With r²SCAN, we obtain for Mn on the Ir site at the coincidence interface between IrAl(110) and Ta-terminated TaN(0001) in the WC structure (one solute atom per 1.14 nm², matched at 9:16 surface cells, rotated by 5.9°, TaN strained by -0.4% and -4.2%) (remark: not checked against measurements; an idealized interface, with no sites tried inside the TaN; the host has moments that may be an artifact; the conductor would break within itself first) a free-surface segregation energy from a substitutional site in bulk IrAl (negative if bound) (solute on the IrAl fracture surface) of -0.35 eV.